Simulation summary

Calculations on a Ga atom (neighbours O at 1.83, 1.84, 1.85 and 1.87 Å; nearest metal Zn at 3.01 Å; 2.47 Å from the defect) at interstitial H (charge +1; as a hydroxyl; nearest metals Ga at 2.5 Å, In at 2.7 Å, Zn at 3.0 Å, In at 3.2 Å and Ga at 3.6 Å) in melt-quenched amorphous InGaZnO4 (quench rate 270 K/ps) with r²SCAN (remark: such values missed their lab check; a learned potential made the glass) yield a quadrupole interaction constant C_Q of the ⁷¹Ga nucleus of -11.8 MHz and a quadrupolar asymmetry parameter ηQ of 0.47.